{"formula": "Al2Ga5InN8", "sg": "I-4m2", "case": "+1% (001) biaxial strain, out-of-plane dimension fixed", "xc": "DFT-PBEsol", "hole effective mass m_h* harmonically averaged over directions [m0]": 0.408, "total energy per atom referenced to zero strain [meV atom⁻¹]": 2.709, "avg. in-plane stress (+ = tension) [GPa]": 3.854}
{"formula": "MgCdZn4O6", "sg": "Cm", "case": "-2.4% uniaxial strain along [010]", "xc": "PBE+D3(BJ)", "hole effective mass m_h* harmonically averaged over directions [m0]": 0.460}
{"formula": "corundum-type dirhodium trioxide", "xc": "DFT-PBE", "hole effective mass m_h* harmonically averaged over directions [m0]": 2.233}
{"formula": "ScB3N4", "sg": "Imm2", "case": "pressurized to 3 GPa", "xc": "DFT (LDA)", "remark": "doubtful", "hole effective mass m_h* harmonically averaged over directions [m0]": 0.940}
{"formula": "ZnMgTl2H6", "sg": "Fm-3m", "xc": "DFT (LDA)", "remark": "doubtful", "hole effective mass m_h* harmonically averaged over directions [m0]": 0.675}
{"formula": "CdAl2S4 (cadmium aluminum sulfide)", "sg": "I-4", "case": "pressurized to 4 GPa", "xc": "PBE+D3(BJ)", "remark": "doubtful", "hole effective mass m_h* harmonically averaged over directions [m0]": 0.550}
{"formula": "Al4Bi2O9", "sg": "Pbam", "case": "-2.25% (001) biaxial strain, out-of-plane dimension fixed", "xc": "DFT-PBEsol", "hole effective mass m_h* harmonically averaged over directions [m0]": 1.764, "avg. in-plane stress (+ = tension) [GPa]": -6.872}
{"formula": "ZrSi2GeO8", "sg": "P-1", "case": "pressurized to 12 GPa", "xc": "DFT-r2SCAN", "hole effective mass m_h* harmonically averaged over directions [m0]": 1.598}
{"formula": "Zn2SrN2", "sg": "P-3m1", "xc": "DFT-PBEsol", "hole effective mass m_h* harmonically averaged over directions [m0]": 0.192}
{"formula": "cubic perovskite strontium tin oxide", "case": "pressurized to 4 GPa", "xc": "DFT-PBEsol", "remark": "doubtful", "hole effective mass m_h* harmonically averaged over directions [m0]": 0.969}
{"formula": "Ga2PAs", "sg": "P-4m2", "case": "cell parameters taken from Al2PAs", "xc": "WC", "hole effective mass m_h* harmonically averaged over directions [m0]": 0.127}
{"formula": "Be3ZnO4", "sg": "Amm2", "xc": "DFT-PBEsol", "hole effective mass m_h* harmonically averaged over directions [m0]": 1.328}
{"formula": "ScAlN2", "sg": "P4/mmm", "case": "+3% biaxial strain in the (100) plane", "xc": "DFT-PBE", "hole effective mass m_h* harmonically averaged over directions [m0]": 0.271, "total energy per atom referenced to zero strain [meV atom⁻¹]": 27.14, "avg. in-plane stress (+ = tension) [GPa]": 13.77}
{"formula": "AlInY6N8", "sg": "P-42m", "xc": "DFT-PBEsol", "hole effective mass m_h* harmonically averaged over directions [m0]": 1.547}
{"formula": "orthorhombic perovskite yttrium orthoscandate", "case": "+4.5% (001) biaxial strain, out-of-plane dimension fixed", "xc": "DFT-PBE", "hole effective mass m_h* harmonically averaged over directions [m0]": 1.156, "total energy per atom referenced to zero strain [meV atom⁻¹]": 52.41, "avg. in-plane stress (+ = tension) [GPa]": 13.80}
{"formula": "Ti3HfO8", "sg": "Cm", "case": "(100) in-plane biaxial strain of -1%", "xc": "DFT-PBE", "remark": "doubtful", "hole effective mass m_h* harmonically averaged over directions [m0]": 5.491}
{"formula": "HfZr3O8", "sg": "Pmmm", "xc": "optB88-vdW", "remark": "doubtful", "hole effective mass m_h* harmonically averaged over directions [m0]": 0.717}
{"formula": "GaCuSSe", "sg": "Cc", "case": "pressurized to 4 GPa", "xc": "DFT-PBEsol", "hole effective mass m_h* harmonically averaged over directions [m0]": 0.254}
{"formula": "Al4PSbAs2", "sg": "I-4", "case": "(110) in-plane biaxial strain of +1.6%", "xc": "DFT-PBEsol", "hole effective mass m_h* harmonically averaged over directions [m0]": 0.230, "total energy per atom referenced to zero strain [meV atom⁻¹]": 5.192, "avg. in-plane stress (+ = tension) [GPa]": 2.205}
{"formula": "B3Sb2As", "sg": "Imm2", "xc": "TASK", "hole effective mass m_h* harmonically averaged over directions [m0]": 0.182}
{"formula": "Ga2YN3", "sg": "P-3m1", "xc": "DFT (LDA)", "hole effective mass m_h* harmonically averaged over directions [m0]": 0.666}
{"formula": "NaN3 (sodium azide)", "sg": "C2/m", "case": "pressurized to 6 GPa", "xc": "GLLB-SC", "hole effective mass m_h* harmonically averaged over directions [m0]": 2.683}
{"formula": "MgGaAlO4", "sg": "R3m", "case": "+2.4% (11-20) biaxial strain, out-of-plane dimension fixed", "xc": "DFT-PBEsol", "hole effective mass m_h* harmonically averaged over directions [m0]": 1.348, "total energy per atom referenced to zero strain [meV atom⁻¹]": 13.06, "avg. in-plane stress (+ = tension) [GPa]": 8.382}
{"formula": "rock salt rubidium fluoride", "case": "(110) in-plane biaxial strain of -1%", "xc": "DFT-PBEsol", "remark": "doubtful", "hole effective mass m_h* harmonically averaged over directions [m0]": 3.096}